DFT results

When the 119Sn Mössbauer spectrum of Y6SnP2Se3 (space group C2/m) is calculated with DFT-r2SCAN, the isomer shift against CaSnO3 or SnO2 (Sn) is 1.92 mm/s, the quadrupole splitting (Sn) is -0.17 mm/s, the field gradient Vzz (Sn) is 1.91 ×10²¹ V/m² and the field gradient's asymmetry (Sn) is 0.66.
When the 119Sn nuclear gamma resonance (NGR) spectrum of tetragonal LaSnSb2 (space group P4/nmm) is calculated with r²SCAN+rVV10, the isomer shift against CaSnO3 or SnO2 (Sn) is 2.93 mm/s, the quadrupole splitting (Sn) is -0.64 mm/s, the field gradient Vzz (Sn) is 7.78 ×10²¹ V/m² and the field gradient's asymmetry (Sn) is 0.00.
When the 119Sn Mössbauer spectrum of Y6SnGe2Te3 (space group C2/m) is calculated with r²SCAN+rVV10, the isomer shift against CaSnO3 or SnO2 (Sn) is 1.91 mm/s, the quadrupole splitting (Sn) is -0.27 mm/s, the field gradient Vzz (Sn) is 3.13 ×10²¹ V/m² and the field gradient's asymmetry (Sn) is 0.53.
We ran DFT-r2SCAN on the 119Sn nuclear gamma resonance (NGR) spectrum of monoclinic Pd2SnGe (space group P21/m) and found that its isomer shift against CaSnO3 or SnO2 (Sn) is 1.96 mm/s, its quadrupole splitting (Sn) is 0.72 mm/s, its field gradient Vzz (Sn) is -8.43 ×10²¹ V/m² and its field gradient's asymmetry (Sn) is 0.45.